First-principles data

Task: estimate the mBEEF result for the (10-10) surface of Ag-Al compound AgAl5 in No. 164 (slab thickness = 9.9 Å).
Answer: vacuum work function 4.26 eV

Task: estimate the HISS result for the (10-10) surface of Sr2AsCl in R-3m (7.7 Å film).
Answer: vacuum work function 3.11 eV

Q: What does WC give for a (001)-oriented film of titanium germanide TiGe (thickness of about 9 Å, with substitution of the outermost Ti by Zr)?
A: The vacuum work function is 3.33 eV.

Task: estimate the r2SCAN result for a (001)-oriented film of zirconium selenide Zr3Se4 (thickness of about 12 Å, with substitution of the outermost Se by S).
Answer: vacuum work function 4.72 eV

Task: estimate the BEEF-vdW result for the (100) surface of La-Rh-Ni-Ga compound LaRhNiGa2 in No. 129 (slab thickness = 8.5 Å).
Answer: vacuum work function 3.99 eV

Task: estimate the r²SCAN+D3(BJ)-ATM result for the (010) surface of VWAsP in No. 31 (slab thickness = 17.1 Å).
Answer: vacuum work function 4.85 eV

Q: What does r2SCAN give for the (10-10) surface of manganese cobalt germanide Mn2Co3Ge in No. 164 (slab thickness = 10.4 Å)?
A: The vacuum work function is 4.36 eV.

Task: estimate the r2SCAN result for a (100)-oriented film of Pd-Ag compound Pd8Ag (film thickness ~8 Å, {110}-oriented with respect to the parent cubic axes, Pt in place of the outermost Pd).
Answer: vacuum work function 5.30 eV

Task: estimate the PBEsol result for a (001)-oriented film of Sr-Mg-Ag compound SrMg2Ag (film thickness ~13 Å).
Answer: vacuum work function 3.31 eV

Q: What does HSE12s give for the (001) surface of Zr-Pd-Sn compound ZrPdSn in No. 62 (slab thickness = 11.8 Å)?
A: The vacuum work function is 4.73 eV.

Task: estimate the OFR2 result for the (101) surface of La2SbO2 in I4/mmm (7.7 Å film) (remark: doubtful: the cells may differ in a second way, such as a distortion that only some of them made, so their differences needn't come from the stated change).
Answer: vacuum work function 1.78 eV

Task: estimate the HSE06 result for the (10-11) surface of scandium tantalum oxide Sc6TaO12 in No. 148 (slab thickness = 11.8 Å).
Answer: vacuum work function 7.19 eV